{"formula": "infinite-layer CaFeO2", "sg": "P4/mmm, #123", "xc": "rSCAN", "remark": "doubtful: it includes the strain energy of another functional's geometry", "energy of mixing from CaO and FeO in the Fm-3m structure [meV/atom]": 148.2}